Computed values

Li2IrIn [F-43m] / r2SCAN / density: 8.68 g/cm³ / energy above competing phases: 35 meV/atom / cohesive energy: 3.49 eV/atom / states at Fermi level: 0.29 per eV per atom